Simulation summary

Formula  Symmetry  System  Method  Remark  Result
Al2Ga2BN5  No. 44  Si incorporated on the N sublattice (Si(N)) (site 1 of 5), 10% Si doping  DFT-HSE06  doubtful  net spin moment of the cell 0.333 μB; largest spin moment on one atom 0.142 μB
(010)-oriented Zn5NiSc6 surface  No. 65  6.9 Å slab  DFT (LDA)  -  work function 3.43 eV
NbCs2SBr5  No. 107  neutral Br-on-S antisite defect (Br(S)), 36-atom supercell  DFT-PBEsol  -  net spin moment of the cell 0.997 μB; largest spin moment on one atom 0.555 μB
Hg3S2Se  Cmc21  (010) surface, 3.6 Å film  DFT-HSE06  -  ionization potential 5.84 eV
(001)-oriented Ag2Ba2S2Se surface  No. 12  11.9 Å slab  DFT-HSE06  -  calculated smallest direct gap 2.195 eV
La6AgGa  C2/m  Pt substituting for Ag, 1 in 4  DFT-r2SCAN  -  substitution energy -1.63 eV
Ir2MgO6  No. 136  -  DFT-PBEsol  -  lowest optical phonon at the zone centre (negative if imaginary) 103.3 cm⁻¹
AlCuRh2  No. 123  neutral Cu-on-Rh antisite defect (Cu(Rh)), 32-atom supercell  DFT-r2SCAN  -  mean outward shift of the defect site's first shell of neighbours -0.007 Å; largest shift of a host atom 0.047 Å
(11-20)-oriented BiSnAu2 surface  No. 187  6.7 Å slab  r²SCAN+SOC  -  work function 4.45 eV
AuZnPt4Ni4Sc2  No. 25  -  DFT-r2SCAN  -  density of states within about 0.4 eV of the Fermi level 0.659 states/eV per atom; energy of mixing from ScNi2Pt2Au and ScNi2Pt2Zn in the Imm2 structure -7.538 meV/atom
Cu2TaTiGe4  No. 99  neutral Ta-on-Cu antisite defect (Ta(Cu)), 32 atoms per supercell, pure elements as reference  DFT-PBEsol  -  formation energy 1.53 eV
(100)-oriented MnSrGe surface  No. 129  9.9 Å slab  DFT-PBEsol  -  surface energy 1.03 J/m²
VNbO5  No. 2  -  DFT-r2SCAN  -  volume 11.1 Å³ per atom
Cs4CdNi3F12  R-3m  neutral Cs vacancy (site 1 of 2), 40-atom cell  HSEsol  -  calculated widest gap near the Fermi level 3.196 eV; calculated gap between filled and empty levels 0.038 eV; net spin moment of the cell 13 μB; largest spin moment on one atom 2.099 μB
MnFeSi2  P4/mmm  Ru substituting for Fe, 1 in 8  DFT-HSE06  -  density of states within about 0.4 eV of the Fermi level 0.467 states/eV per atom
ZrTaS2Te2  P3m1  -  BEEF-vdW  -  density of states within about 0.4 eV of the Fermi level 0.481 states/eV per atom